Simulation summary

WC run on Ag9 Cu3 Sn4 (Pm, monoclinic), Sn-site Ge (site 4 of 4), 1 in 8 (remark: doubtful: it includes the strain energy of another functional's geometry) finished: energy of substitution = 0.4 eV
BLYP run on Ir7Cu (Fm-3m), Au substituting for Cu, 1 in 4 (remark: doubtful: it includes the strain energy of another functional's geometry) finished: energy of substitution = 1.3 eV
MACE-MPA-0+D3(BJ) (machine-learned potential) run on Cd1 Ga2 Ge1 N4 (I4̄2m, tetragonal) finished: bulk elastic modulus = 167 GPa
HSE06 run on Hg3 Se4 Tl2 (C2/c, monoclinic), Se-site S (site 1 of 2), 1 in 16 finished: energy of substitution = 0.1 eV
HSE06 run on Cu1 Mn1 Na1 Se2 (Cm, monoclinic) finished: calculated widest DOS gap near the Fermi level EF = 1.827 eV, calculated energy separation between the highest filled and lowest empty states = 1.827 eV, maximum site-projected spin moment = 4.319 μ_B
r²SCAN run on Ir3 Ni5 (Cmmm, orthorhombic), neutral Ir vacancy (next to 2 Ir and 10 Ni), 32-atom cell finished: average outward movement of the atoms coordinating the defect site = -0.028 Å, maximum host-atom displacement Δr_max = 0.039 Å
r²SCAN+rVV10 run on D019 Fe₃Ga (P6₃/mmc, hexagonal), Fe-site Pt, 16.7% Pt finished: mean density of states in a window of roughly ±0.4 eV centred on EF = 0.553 states/eV per atom, near-EF spin polarization = -40.15 %, total spin moment per cell = 13.12 μ_B, maximum site-projected spin moment = 2.799 μ_B
PBEsol run on Co1 Ni2 Ru3 (Cm, monoclinic) finished: lattice parameter a = 8.435 Å, lattice constant b = 2.608 Å, cell parameter along the c axis = 7.139 Å, density ρ = 11.19 g cm⁻³, mean nearest-neighbor separation = 2.518 Å, β angle of the conventional unit cell = 115.0 °
r²SCAN run on Pd2AuAgSn4 (P-3m1) finished: mean density of states in a window of roughly ±0.4 eV centred on EF = 0.384 states/eV per atom
optB88-vdW run on Hf1 S3 Se1 Ta1 (Pm, monoclinic) (remark: doubtful: it includes the strain energy of another functional's geometry) finished: formation energy per atom = -1.5 eV atom⁻¹
r²SCAN run on Ag1 Al1 Cu2 (Pmmn, orthorhombic), (100) surface plane, 8.6 Å film finished: mean nearest-neighbor separation = 2.588 Å, film thickness measured between the outermost atomic centers = 6.644 Å, minimum nearest-neighbour distance = 2.540 Å
r²SCAN run on IrPdCoNiSi2 (Pmm2) finished: S-wave velocity of the polycrystalline material = 2.777 km/s, elastic-constant Debye temperature TD = 402.3 K
PBEsol run on Cu8 Rh1 (I4/mmm, tetragonal), (110) surface plane, 5.4 Å film finished: work function φ = 4.7 eV
LDA run on C6 Ta3 Ti2 V1 (P1̄, triclinic), neutral N interstitial, 24-atom cell finished: mean density of states in a window of roughly ±0.4 eV centred on EF = 0.344 states/eV per atom
PBEsol run on Mg3Cu8In (Cm) finished: lattice parameter a = 8.504 Å, lattice constant b = 4.901 Å, cell parameter along the c axis = 8.528 Å
r²SCAN run on Al1 Ni2 Si3 Ta1 Ti1 (Pmm2, orthorhombic) finished: elastic-constant Debye temperature TD = 496.0 K
HSE06 run on O1 Rb2 S2 Zn2 (C2/m, monoclinic), neutral O vacancy, 28-atom cell finished: average outward movement of the atoms coordinating the defect site = -0.423 Å, maximum host-atom displacement Δr_max = 0.423 Å
LDA run on LiTiFePt (F-43m), (110) surface, 4.2 Å film (remark: doubtful) finished: work function φ = 3.9 eV
LDA run on Al2 Ca1 Ni3 (P6/mmm, hexagonal), neutral antisite Al on the Ni sublattice, 36-atom cell finished: mean density of states in a window of roughly ±0.4 eV centred on EF = 0.485 states/eV per atom
r²SCAN+D3(BJ) run on OsOBr2 (Immm) finished: mean density of states in a window of roughly ±0.4 eV centred on EF = 0.264 states/eV per atom
HSE06 run on AuAsTe, (010) film, about 8 Å thick (on the ordered crystal's own axes), with Sb for the outermost As finished: mean density of states in a window of roughly ±0.2 eV centred on EF = 0.294 states/eV per atom
mBEEF run on Ca2 Cd1 Pt2, (010)-oriented film, about 9 Å thick finished: mean density of states in a window of roughly ±0.2 eV centred on EF = 0.383 states/eV per atom
PET-MAD-S 1.6 (machine-learned potential) run on La5 Mg4 Sr1 (P4/mmm, tetragonal), neutral Mg vacancy (site 1 of 2), 40-atom cell, from the pure elements finished: formation energy = 1.1 eV
PBEsol run on Co4 In1 Mn2 Zn1 (P4/mmm, tetragonal) finished: mean density of states in a window of roughly ±0.4 eV centred on EF = 1.129 states/eV per atom, near-EF spin polarization = 29.03 %, maximum site-projected spin moment = 2.869 μ_B, magnetocrystalline anisotropy energy E_MCA (positive favors an easy axis) = 0.007 meV atom⁻¹, MCA energy density (+ easy axis, − easy plane) = 0.099 MJ/m³, orbital contribution to the magnetic moment of the most magnetic element = 0.018 μ_B
r²SCAN run on Na3 Np1 O4 (Fmmm, orthorhombic) finished: total spin moment per cell = 8 μ_B, maximum site-projected spin moment = 2.280 μ_B
r²SCAN+D3(BJ)-ATM run on C2 Ga2 Ta1 V3 (P3m1, trigonal), (112̄0) surface plane, 4.4 Å film (remark: doubtful: it includes the strain energy of another functional's geometry) finished: γ_surf = 2.8 J/m^2
BEEF-vdW run on Pt4Ni (I4/m) finished: net magnetic moment μ = 0.3 μB/atom
LDA run on delafossite ScAgO2 (R-3m), (11-20) surface, 9.6 Å film finished: E_vac − E_CBM = 3.1 eV
HSE06 run on Cu2SnTe3 (Cm) finished: mean density of states in a window of roughly ±0.4 eV centred on EF = 0.053 states/eV per atom
PET-OMAD-S (machine-learned potential) run on Cd2 Mg1 S4 Zn1 (P4̄2m, tetragonal) finished: formation energy per atom = -0.9 eV atom⁻¹
r²SCAN+D3(BJ) run on kesterite-type CZTSe finished: calculated energy separation between the highest filled and lowest empty states = 0.120 eV
HISS run on Pd2 Pt1 Te6 (R3̄, rhombohedral), (112̄0) surface plane, 10.5 Å film finished: work function φ = 5.2 eV